{"formula": "hafnium tin silicide Hf24SnSi15", "sg": "Imm2, no. 44", "case": "(110) slab", "xc": "r2SCAN", "surface energy [J/m²]": 2.10}
{"formula": "Th-Pt-Al compound ThPt2Al2", "sg": "P4/nmm, no. 129", "case": "(112) slab", "xc": "r2SCAN", "surface energy [J/m²]": 1.41}